cubic boron nitride (110)/tetragonal zinc phosphide (100), coincidence cell 2 by r2SCAN+rVV10 with HSE06 band edges → ΔEv (film relative to the substrate) -2.49 eV, ΔEc (film relative to the substrate) 2.13 eV
Pm-3m Ca3SnO(100) on Pca21 HfO2(100) by r2SCAN+rVV10 with HSE06 band edges → ΔEv (film relative to the substrate) 5.62 eV, ΔEc (film relative to the substrate) -0.179 eV
C2/m ZnV2O6(001) on C2/c BiVO4(110) by r2SCAN+rVV10 with HSE06 band edges → ΔEv (film relative to the substrate) -0.0332 eV, ΔEc (film relative to the substrate) 0.412 eV
cubic silicon(110)/tetragonal AlInP2(100) [zincblende (110)], coincidence cell 3 by r2SCAN+rVV10 with HSE06 band edges → ΔEv (film relative to the substrate) 0.471 eV, ΔEc (film relative to the substrate) -0.600 eV
cubic silver chloride (100)/rhombohedral cadmium cyanamide (01-12) by r2SCAN+rVV10 with HSE06 band edges → ΔEv (film relative to the substrate) -0.524 eV, ΔEc (film relative to the substrate) -1.76 eV
tetragonal Cu2HgGeS4(103)/tetragonal copper indium sulfide (103) by r2SCAN+rVV10 with HSE06 band edges → ΔEv (film relative to the substrate) 0.0499 eV, ΔEc (film relative to the substrate) -0.0551 eV
Cmcm Sr3Sn2O7(100) on Fm-3m LaN(100) by r2SCAN+rVV10 with HSE06 band edges → ΔEv (film relative to the substrate) -2.86 eV, ΔEc (film relative to the substrate) 0.631 eV
orthorhombic Li2PdO2(001)/monoclinic zirconia(11-1) by r2SCAN+rVV10 with HSE06 band edges → ΔEv (film relative to the substrate) 1.28 eV, ΔEc (film relative to the substrate) -0.672 eV
tetragonal InGaP2(100) [zincblende (110)]/tetragonal tin dioxide (110), coincidence cell 3 by r2SCAN+rVV10 with HSE06 band edges → ΔEv (film relative to the substrate) 2.60 eV, ΔEc (film relative to the substrate) 1.53 eV
P21/m ZrSe3(001) on Pnma CaMnO3(001) by r2SCAN+rVV10 with HSE06 band edges → ΔEv (film relative to the substrate) 1.44 eV, ΔEc (film relative to the substrate) 0.477 eV
P63mc BeO(10-10) on P-421m BaTe3(100) by r2SCAN+rVV10 with HSE06 band edges → ΔEv (film relative to the substrate) -2.83 eV, ΔEc (film relative to the substrate) 5.38 eV
fluorite thorium dioxide (110)/tetragonal copper gallium sulfide (101) by r2SCAN+rVV10 with HSE06 band edges → ΔEv (film relative to the substrate) -2.06 eV, ΔEc (film relative to the substrate) 1.79 eV
tetragonal barium molybdate (001)/tetragonal lead titanate (100) by r2SCAN+rVV10 with HSE06 band edges → ΔEv (film relative to the substrate) -2.63 eV, ΔEc (film relative to the substrate) 0.0330 eV
wolframite-type nickel tungstate (120)/orthorhombic GeAsSe(001) by r2SCAN+rVV10 with HSE06 band edges → ΔEv (film relative to the substrate) -1.20 eV, ΔEc (film relative to the substrate) 0.407 eV
perovskite potassium magnesium hydride (110)/cubic TbNiSb(110) by r2SCAN+rVV10 with HSE06 band edges (remark: 4f levels left out) → ΔEv (film relative to the substrate) -2.72 eV, ΔEc (film relative to the substrate) 0.448 eV
α-SrTa2O6(001)/pyrochlore lanthanum zirconate (110) by r2SCAN+rVV10 with HSE06 band edges → ΔEv (film relative to the substrate) -0.468 eV, ΔEc (film relative to the substrate) -1.21 eV